Computed values

We ran LAK on r2SCAN geometries on a Ga atom (neighbours O at 1.83, 1.83 and 1.84 Å; nearest metal Zn at 2.89 Å; 1.68 Å from the defect) with the most spin in its sphere at an O vacancy with one H 2.5 Å away (charge 0; as H on metal; the missing O was bonded to 1 Ga and 2 Zn; the metals nearest to the vacant site are Ga at 1.7 Å, Zn at 1.8 Å, Zn at 2.2 Å, Ga at 3.5 Å and Zn at 3.6 Å) in low-density a-InGaZnO4 (ρ = 5.24 g/cm³) (remark: a learned potential made the glass; this form is never the stable one in HSE06) and found that its net s spin on the atom (in its PAW sphere) is 0.054 electrons, its net p spin on the atom (in its PAW sphere) is 0.083 electrons and its net d spin on the atom (in its PAW sphere) is 0.010 electrons.